First-principles data

PBEsol predicts that Sr2Ni2In5Sn (C2) (remark: doubtful) has a ΔH_mix relative to SrNiSn3 (I4mm) and SrNiIn3 (I4mm) of -11.31 meV/atom.